Ba3Si4S (I4/mcm), interstitial H; r²SCAN, against HSE06's band edges; defect's donor level, below the conduction-band bottom 0.28 eV; defect's acceptor level, above the valence-band top 0.98 eV; defect's deepest level, from the nearer band edge 0.28 eV; formation energy of interstitial H⁺ at the valence-band top 0.43 eV
orthorhombic Rb₂HgH₄(1 1 1) surface (Cmcm); r²SCAN (remark: perhaps lowered by a distortion); surface energy 0.22 J/m2
triclinic CuNbO₃ (P-1); r²SCAN; mean surface energy of the equilibrium shape 0.60 J/m²; share of the equilibrium shape on its main form of face 24 %; flatness of the equilibrium shape 1.12; elongation of the equilibrium shape 1.1; sphericity of the equilibrium shape 0.90; formation energy of a 5 nm particle -2.056 eV per atom
hexagonal Ta₄CN₃(10-18) surface (P6₃/mmc); r²SCAN; work function 3.91 eV
rhombohedral Ba₂LaN₂ (R-3m); r²SCAN; barrier to sliding 0.05 meV/Å²; barrier to sliding, at the harder gap if there are two 0.05 meV/Å²
GaAsO4 (P2/c); r²SCAN; bulk modulus 29 GPa
monoclinic uranyl selenate(0 0 1) surface (P2₁/c); HSE06, as a correction to r²SCAN+rVV10; ionisation energy by HSE06 9.79 eV; electron affinity by HSE06 5.38 eV
orthorhombic Ba₂RhPd (Pmma); r²SCAN; shear modulus 13 GPa; Young's modulus 35 GPa
orthorhombic Y₄ZrNi₂₅ (Cmmm); r²SCAN; volume 13.1 Å³/atom
monoclinic Bi₂Hf₃₅Ti₁₁O₉₆ (Cm); r²SCAN; density 9.10 g/cm³; energy above competing phases 43 meV/atom; cohesive energy 7.37 eV/atom; states at Fermi level 0.00 per eV per atom
orthorhombic K₂MgAu₉(0 1 0) surface (Pmmm); RPBE (remark: on (010), next to Au and K); barrier to splitting gaseous O2 in RPBE 0.84 eV; barrier to splitting adsorbed O2 in RPBE 1.47 eV; transition-state energy for splitting O2 in RPBE 0.84 eV; energy of O2's fragments side by side in RPBE -0.20 eV
tetragonal ordered MgTe₀.₅S₀.₅(1 0 1) surface (I-42d); r²SCAN; surface energy 0.61 J/m2